DFT results

At the DFT (r2SCAN) level, FrAsO2 (Pbcm) shows a field gradient Vzz (Fr) of -16.0 ×10²¹ V/m², a field gradient's asymmetry (Fr) of 0.32, a field gradient Vzz (As) of -32.0 ×10²¹ V/m², a field gradient's asymmetry (As) of 0.23, a quadrupole coupling size (As) of 241 MHz and a highest NQR line (As) of 122 MHz.
According to DFT (r2SCAN), Ba<sub>2</sub>InO<sub>3</sub>Br (P4/nmm, #129) has a mean electron mass of 0.38 electron masses.
According to r2SCAN+rVV10, BaPt<sub>2</sub>Bi<sub>2</sub> (P2<sub>1</sub>/m, #11) has an absorption of a small sphere in water (400 to 700 nm) of 20 μm²/μm³ and an absorption of a small sphere in water (700 to 1350 nm) of 7.4 μm²/μm³.
At the r2SCAN+rVV10 level, (C<sub>12</sub>H<sub>14</sub>N<sub>2</sub>)Br<sub>2</sub> (P-1, #2) shows a mean electron mass of 3.00 electron masses.
According to DFT (r2SCAN), Pd<sub>4</sub>AuHgAs (P4/mmm, #123) has an electrons per atom (filled shells, As 4s) of 1.6, a band centre from the Fermi level (filled shells, As 4s) of -12.30 eV, an electrons per atom (filled shells, As 4p) of 3.4 and a band centre from the Fermi level (filled shells, As 4p) of -4.94 eV.
According to r2SCAN with spin–orbit coupling, CsHgPdF<sub>5</sub> (Imma, #74) has a valence spin splitting of 0.00 meV, a valence spin splitting coefficient α of 0.00 eV Å, a conduction spin splitting of 0.00 meV and a conduction spin splitting coefficient α of 0.00 eV Å.
At the DFT (r2SCAN) level, YRuGe (I4/mmm, #139) shows a field gradient Vzz (Ge) of 1.50 ×10²¹ V/m², a field gradient's asymmetry (Ge) of 0.00, a quadrupole coupling size (Ge) of 7.10 MHz and a highest NQR line (Ge) of 1.18 MHz.
At the r2SCAN+U level, Ca<sub>2</sub>Fe<sub>3</sub>O<sub>8</sub> (P-1, #2) shows a nearest neighbours (Fe–O) of 1.85 Å and a nearest neighbours (Ca–O) of 2.29 Å.